formula, symmetry, case, theory, remark, ⟨τ_ph-def⁻¹⟩ at 0.5 THz [ns⁻¹], ⟨τ_ph-def⁻¹⟩ at 1.5 THz [ns⁻¹]
IGZO, "R3m, rhombohedral", "Hf_Zn, modeled as ordered, q = +2 defects at 1E20/cm³, no phonon scattering by electrons or holes", PBEsol (partly with r²SCAN force constants) + T-matrix and Boltzmann transport, "the same calculation in r2SCAN missed its lab check on dopants that give free carriers; the defect's scattering is probably a little low; the real, disordered material conducts heat much less well", 0.028, 4.4